| Crystal | Space group | Method | Remark | ΔE for release of solid I [eV per I atom] |
|---|---|---|---|---|
| Cl3 Cs2 I6 Ta3 | C2/m, #12 | rev-vdW-DF2 | the crystal is unstable | 0.57 |
| I4 Mg1 Zr1 | P3m1, #156 | r2SCAN+rVV10 | the crystal is unstable | 1.43 |
| Al1 I1 Se1 | P21/m, #11 | r2SCAN+rVV10 | the crystal is unstable | 0.98 |
| Ca3 I4 Pt1 | P-3m1, #164 | r2SCAN+rVV10 | the crystal is unstable | 1.59 |
| AgBiI4 | Imma | r2SCAN+rVV10 | the crystal is unstable | 0.43 |